rubidium cobalt iridium chloride (RbCoIrCl6) [C2], 193Ir Mössbauer parameters by r2SCAN+rVV10 → δ_IS (Ir, rel. to Ir metal) -1.96 mm/s
thallium iridium fluoride (Tl2IrF6) [P-3m1], 193Ir Mössbauer parameters by DFT (r2SCAN) → δ_IS (Ir, rel. to Ir metal) -1.61 mm/s